* TiPdNi$_{2}$Ge$_{2}$ [P4mm, #99], As on the Ge site (next to 4 Ni, 4 Pd and 1 Ti), 1 in 8: HSE06 hybrid DFT DOS near E$_{F}$ (about ±0.4 eV) 0.322 states/eV per atom, spin polarization near E$_{F}$ 1.19 %, total magnetization of the cell 7.412 μB, largest on-site spin moment 0.863 μB
* B2 CoGa: vdW-DF-cx DOS near E$_{F}$ (about ±0.4 eV) 0.628 states/eV per atom
* TaCu$_{2}$Al [P4/mmm, #123], neutral Al vacancy, 32-atom cell: r2SCAN meta-GGA DOS near E$_{F}$ (about ±0.4 eV) 0.520 states/eV per atom
* Zr$_{5}$IrGa$_{2}$ [I4/mmm, #139]: HSEsol DOS near E$_{F}$ (about ±0.4 eV) 0.583 states/eV per atom